Computed values

monoclinic HfO2 (P21/c), Li on Hf's site, charge -3, atom: Hf with 7 O at 1.97 to 2.33 Å, 3.0 Å from the defect / r2SCAN ΔSCF (remark: such values missed their lab check, which had only other elements; the frozen core may make Hf's shifts 10 to 20% too large) / EB(Hf 4f) − EB(Hf 4f, perfect crystal): -0.86 eV / initial-state Hf 4f binding-energy shift with respect to the pristine crystal: -0.86 eV / ΔEB(Hf 4f) due to final-state effects (vs. the pristine host): 0.00 eV
(001)-oriented monoclinic HfO2 on amorphous SiO2, Hf atom (bonded to 6 O at 2.04 to 2.30 Å and 1 H at 2.07 Å; bonded to the added H; 1.4 Å into the monoclinic HfO2 from the interface) at an O vacancy with added 2 H (charge +2; 0.9 Å into the monoclinic HfO2 from the interface) in a stack / HSE06 ΔSCF (remark: atoms' shifts narrowly missed their lab check; one small model of the interface; the frozen core made Hf's shifts 21% too large in test molecules) / ΔEB(Hf 4f) relative to the same atom in the defect-free system: 0.74 eV